Simulation summary

compound & symmetry & case & functional & result \\
\hline
ordered ZnS0.25Se0.75 & I-42m & [001] axis strained by +2%, remaining dimensions unchanged & MGGAC & calculated E_g^dir 2.703 eV \\
InGa2AlAs4 & I-42m & - & DFT (PBEsol) & calculated E_g^dir 0.476 eV \\
CdIn4P4S & R3m & - & B1WC & calculated E_g^dir 1.258 eV \\
Cs2GeP2 & Ibam & -3.6% equibiaxial strain in (100) & DFT (r2SCAN) & calculated E_g^dir 1.881 eV \\
BiSSbTe2 & Cm & +1% [010] uniaxial strain & HSE06+D3(BJ) & calculated E_g^dir 0.746 eV \\
ordered Sc0.5Al0.5N & C2/m & - & hybrid DFT (HSE06) & calculated E_g^dir 2.876 eV \\
As2Cd2KRb & P4mm & - & hybrid DFT (HSE06) & calculated E_g^dir 0.860 eV \\
PSbZn & I212121 & at the lattice parameters of ZnAsP & HISS+SOC & calculated E_g^dir 1.482 eV \\
Cd3ZnS4 & P-43m & at 6 GPa & B3LYP & calculated E_g^dir 2.876 eV \\
KLa2NbO6 & C2/m & - & DFT (LDA) & calculated E_g^dir 3.741 eV \\
AlGa3PSb3 & Amm2 & - & HISS & calculated E_g^dir 0.552 eV; harmonic mean of the directional hole effective masses 0.147 m0 \\
AlBN2 & R3m & +1% equibiaxial strain in (0001) & hybrid DFT (HSE06) & calculated E_g^dir 5.345 eV \\